Compound & Method & Remark & Log10 of an upper bound on the rate constant in s⁻¹ (300 °C, in 100 Pa of N2) \\
\hline
gas-phase reaction SiI3N(CH3)2 → SiI3NCH3 + CH3 & a collision-limit estimate on CCSD(T)//PBE0-D3(BJ) with Lindemann falloff & not checked against measurements; a structure keeps a stray imaginary mode & -13.5 \\